ordered Ga0.5Al0.5P in P-4m2, substitutional Ge on the Ga site, substituted fraction x = 1/8
functional: r2SCAN+D3(BJ)-ATM
remark: doubtful
substitutional energy: 2.0 eV

B2 RuAl in Pm-3m, substitutional Ag on the Ru site, substituted fraction x = 1/16
functional: DFT-PBE
substitutional energy: 0.6 eV

w-BN in P63mc, C substituting for N, 1 in 18
functional: PW91
remark: doubtful: it includes the strain energy of another functional's geometry
substitutional energy: 4.2 eV

Si4GeC3 in P-43m, substitutional B on the Ge site, substituted fraction x = 1/4
functional: DFT-PBEsol
substitutional energy: -2.0 eV

TaWS3Se in P3m1, substitutional P on the Se site (next to 3 W), substituted fraction x = 1/6
functional: r2SCAN+D3(BJ)
substitutional energy: 1.4 eV

Au5Sb in R32, Sn substituting for Sb, 1 in 4
functional: PET-MAD-S 1.6 (machine-learned potential)
substitutional energy: -0.5 eV

GaAlNP in P3m1, substitutional O on the N site, substituted fraction x = 1/9
functional: MACE-MPA-0 (machine-learned potential)
substitutional energy: -1.9 eV

MoWSSe3 in P3m1, Br substituting for Se (site 3 of 3), 1 in 12
functional: DFT (LDA)
remark: doubtful: it includes the strain energy of another functional's geometry
substitutional energy: 0.6 eV

Mg3La in Fm-3m, Zr substituting for La, 1 in 8
functional: PET-OMat-S (machine-learned potential)
substitutional energy: 1.0 eV

ScBS3 in I-4m2, substitutional Be on the B site, substituted fraction x = 1/5
functional: DFT-PBEsol
substitutional energy: -1.6 eV

Ti2CN in R-3m, substitutional F on the N site, substituted fraction x = 1/7
functional: DFT-r2SCAN
substitutional energy: -0.9 eV

SbBr3 in R-3, Sn substituting for Sb, 1 in 8
functional: PBE+D3(BJ)
substitutional energy: -0.1 eV

SnSSe in Cm, substitutional Sb on the Se site (site 4 of 4), substituted fraction x = 1/8
functional: PET-OMat-S (machine-learned potential)
remark: doubtful: it includes the strain energy of another functional's geometry
substitutional energy: 1.7 eV

alpha-quartz GeO2 in P3121, N substituting for O, 1 in 18
functional: DFT-PBEsol
substitutional energy: 4.7 eV

GeBi2Se4 in R3m, substitutional Sb on the Ge site, substituted fraction x = 1/4
functional: rev-vdW-DF2
substitutional energy: 0.2 eV

Re2Al in I4/mmm, substitutional Ti on the Re site, substituted fraction x = 1/18
functional: SevenNet-l3i5 (machine-learned potential)
substitutional energy: -0.7 eV

HfTi2N3 in P-3m1, substitutional O on the N site (next to 3 Hf and 3 Ti), substituted fraction x = 1/12
functional: DFT-PBE
substitutional energy: -1.4 eV

ordered AlAs0.5P0.5 in P3m1, substitutional Zn on the Al site (site 5 of 6), substituted fraction x = 1/18
functional: DFT (LDA)
substitutional energy: 1.2 eV

Si3C in R3m, Mg substituting for Si (next to 3 C), 1 in 21
functional: PET-OMAD-S (machine-learned potential)
substitutional energy: -0.4 eV

marcasite-type FeSe2 in Pnnm, I substituting for Se, 1 in 16
functional: DFT-PBEsol
substitutional energy: 1.5 eV

ZrCuSiAs in P4/nmm, Hf substituting for Zr, 1 in 8
functional: PET-MAD-S 1.6 (machine-learned potential)
substitutional energy: 0.4 eV

TaW2N3 in P-6m2, substitutional F on the N site (next to 6 W), substituted fraction x = 1/12
functional: rVV10
remark: doubtful: it includes the strain energy of another functional's geometry
substitutional energy: 0.8 eV

Hf5NbCN5 in P3m1, substitutional vanadium on the Hf site (site 4 of 5), substituted fraction x = 1/15
functional: SevenNet-l3i5 (machine-learned potential)
substitutional energy: 2.1 eV

ordered InTe0.5Se0.5, substitutional Br on the Te site in a sheet, substituted fraction x = 1/9
functional: DFT-r2SCAN
remark: doubtful: it includes the strain energy of another functional's geometry
substitutional energy: 0.3 eV

Al7Te10 in R32, substitutional Si on the Al site (site 3 of 3), substituted fraction x = 1/14
functional: PBE+D3(BJ)
remark: doubtful: it includes the strain energy of another functional's geometry
substitutional energy: 1.6 eV

YSc4GaN6 in P2/m, substitutional Si on the N site (site 2 of 4), substituted fraction x = 1/12
functional: TPSS
remark: doubtful: it includes the strain energy of another functional's geometry
substitutional energy: 4.8 eV

CaZnC2O6 in R-3, substitutional B on the C site, substituted fraction x = 1/8
functional: r2SCAN+D3(BJ)
substitutional energy: -0.7 eV

ZrTi2N3 in P-3m1, Mo substituting for Ti, 1 in 8
functional: DFT-PBE
substitutional energy: 2.9 eV

3C-SiC in F-43m, substitutional Al on the Si site, substituted fraction x = 1/27
functional: SevenNet-l3i5 (machine-learned potential)
substitutional energy: 0.7 eV

C11b NbSi2 in I4/mmm, substitutional Mo on the Nb site, substituted fraction x = 1/9
functional: PET-OMat-S (machine-learned potential)
substitutional energy: -0.2 eV

HfTiNi2Sn2 in Pmn21, substitutional Bi on the Sn site (next to 4 Hf, 4 Ni and 2 Ti), substituted fraction x = 1/8
functional: r2SCAN+SOC
remark: doubtful: it includes the strain energy of another functional's geometry
substitutional energy: 1.1 eV

AlB4N4P in R3m, substitutional Zn on the B site (site 4 of 4), substituted fraction x = 1/16
functional: DFT-PBEsol
remark: doubtful: it includes the strain energy of another functional's geometry
substitutional energy: 3.3 eV